First-principles data

silver copper sulfide(100) slab (space group No. 63), d_slab = 5.8 Å by DFT (LDA) → electron affinity 4.08 eV
ordered In0.5Al0.5N(110) slab (space group No. 122), d_slab = 5.0 Å by rev-vdW-DF2 → electron affinity 4.51 eV
Na3VO4 (space group I-42m), (100) surface, 5.0 Å film by DFT-PBEsol → electron affinity 1.76 eV
ordered GaTe0.5Se0.5 (space group No. 186), two-dimensional structure, 1-layer slab by DFT (LDA) (remark: doubtful) → electron affinity 4.31 eV
2H beta-gallium selenide, two-dimensional structure, 1-layer slab by MS2 → electron affinity 3.61 eV [experiment: GaSe (phase not stated): electron affinity = 3.35 eV]
YLuCl6 (yttrium lutetium chloride) (space group No. 5), two-dimensional structure, 2-layer by vdW-DF-cx → electron affinity 3.28 eV
ordered W0.5Mo0.5S2 (space group No. 8), two-dimensional structure, 1-layer slab by DFT (LDA) → electron affinity 4.14 eV
ordered MgTe0.25Se0.75(11-20) slab (space group No. 160), d_slab = 6.5 Å by DFT-PBEsol → electron affinity 3.16 eV